First-principles data

compound, system, functional, Bader charge of reacting Sb (TS) [e], Bader charge of reacting Ga (TS) [e], Bader charge of reacting H (TS) [e]
otherwise uncovered (110) surface of GaSb, "reaction C(CH3)3* → H* + CH2C(CH3)2(g) (β-hydride elimination; the group's β H atom goes to a surface Sb atom that is bonded to its site) at two bonded surface atoms (Ga-C(CH3)3 and bare Sb), 1.58 nm² cell", r2SCAN+rVV10, -0.12, 0.58, -0.18